Simulation summary

We ran PBE0-D3(BJ)/SMD//B3LYP-D4 with 12 explicit outer waters on the aqueous complexation reaction [Ti(H$_2$O)$_6$]³⁺ + H$_3$SiO$_4$⁻ = [Ti(H$_3$SiO$_4$)(H$_2$O)$_5$]²⁺ + H$_2$O (ligand, in any protonation state: silicate) (remark: the same calculation in ωB97M-V/SMD missed its lab check; the method's mean absolute error on like measurements is 3.3 log units) and found that its base-10 logarithm of the binding constant K at 25 °C is 8.5.